| Formula | Symmetry | Functional | Calculated band gap [eV] | observed |
|---|---|---|---|---|
| Br4CuNi | Pmn2_1 | r²SCAN+U+rVV10 | 0.20 | - |
| emplectite BiCuS2 | - | HSEsol | 1.43 | band gap = 1.65 eV (approximate value) |
| CeTh | P4/nmm | r²SCAN | 0.00 | - |
| GaNTh3 | Pm-3m | r²SCAN | 0.00 | - |
| Mn2NZr2 | P-3m1 | r²SCAN+rVV10 | 0.00 | - |
| Al3CoNi3Si | R3 | r²SCAN | 0.00 | - |
| Br2H6N2 | R-3m | HSE06 | 3.49 | - |
| Cs3AuPb4 | Pmmn | HSE06 | 0.82 | - |
| MgNa2S2 | P-3m1 | HSE06 | 3.41 | - |
| Cl6MnRb2V | Fm-3m | PBE | 0.83 | - |
| IrPSe | R3 | HSE06+D3 | 2.11 | - |
| Cd2Mg2Pt | Pn-3m | HSE06 | 0.00 | - |